monoclinic hafnia, Ti(Hf)–S(O) pair, charge +1, spin 1/2, on the O site with 3 Hf at a mean 2.08 Å, about C1 symmetry, nucleus: O with 3 Hf at 2.12 to 2.24 Å and 1 Ti at 2.45 Å, 2.72 Å from the atom with the most spin by HSE (remark: this charge is never the stable one) => ¹⁷O principal hyperfine coupling constant (smallest in magnitude) -2.22 MHz, intermediate-magnitude principal value of the ¹⁷O hyperfine tensor -2.39 MHz, oxygen-17 hyperfine interaction tensor eigenvalue farthest from zero -15.2 MHz, core spin-polarisation contribution to A_iso(¹⁷O) 3.42 MHz
monoclinic ZrO2 in P21/c, Au on Zr's site, charge +2, spin 1/2, about C1 symmetry, nucleus: O with 3 Zr at 2.07 to 2.13 Å, 2.66 Å from the atom with the most spin by HSE => ¹⁷O principal hyperfine coupling constant (smallest in magnitude) 2.17 MHz, intermediate-magnitude principal value of the ¹⁷O hyperfine tensor 2.43 MHz, oxygen-17 hyperfine interaction tensor eigenvalue farthest from zero -32.9 MHz, core spin-polarisation contribution to A_iso(¹⁷O) 9.87 MHz
alpha-Al2O3 in R-3c, interstitial Ta, charge +1, spin 1, about S6 symmetry, nucleus: O with 4 Al at 1.82 to 1.98 Å, 4.48 Å from the atom with the most spin, mean of 6 alike by HSE => ¹⁷O principal hyperfine coupling constant (smallest in magnitude) -0.36 MHz, intermediate-magnitude principal value of the ¹⁷O hyperfine tensor -0.37 MHz, oxygen-17 hyperfine interaction tensor eigenvalue farthest from zero -0.85 MHz, core spin-polarisation contribution to A_iso(¹⁷O) 0.04 MHz